Computed values

In experiments on La2O3 (P-3m1), the electron affinity is 1.9 eV.
Q: What does HSE06 give for the (0001) surface of hexagonal La2O3 (P-3m1) (6.2 Å film)?
A: The electron affinity is 1.41 eV.

Q: What does PBE+D3(BJ) give for a (100)-oriented surface of ordered Sn0.25Si0.25Ge0.5 (Pmn21) (10.3 Å film, hydrogen-capped)?
A: The electron affinity is 3.55 eV.

Q: What does AM05 give for a (11-20)-oriented surface of GaAlNP (P3m1) (6.9 Å film)?
A: The electron affinity is 3.66 eV.

Q: What does HSE03 give for the (100) surface of ZrTiO4 (Pmn21) (5.8 Å film)?
A: The electron affinity is 2.95 eV.

When Cu2O (cuprite, Pn-3m) is measured, the electron affinity is 3.1 eV (300 K, approximate).
Task: estimate the HSEsol result for a (111)-oriented surface of Cu2O (Pn-3m) (9.8 Å film).
Answer: electron affinity 3.87 eV

Q: What does rev-vdW-DF2 give for a (001) film of Rb2CaH4 (about 15 Å thick, with F for the outermost H)?
A: The electron affinity is 0.99 eV.

Task: estimate the PBEsol result for a (100)-oriented surface of MgHgZnTe3 (Imm2) (4.5 Å film).
Answer: electron affinity 3.58 eV

Q: What does HSE06@PBE give for a (11-20)-oriented surface of InAlO3 (R3m) (8.1 Å film)?
A: The electron affinity is 4.62 eV.